First-principles data

Crystal & Space group & Method & Formation enthalpy [eV per atom] \\
\hline
Fe2Ti2O7 & P-1, triclinic & r²SCAN+U & -2.55 \\